First-principles data

Compound & Symmetry & Theory & Spin magnetisation [T] \\
\hline
tetragonal CrRh$_3$Pt$_{12}$ & P4/mmm & r²SCAN+SOC & 0.09 \\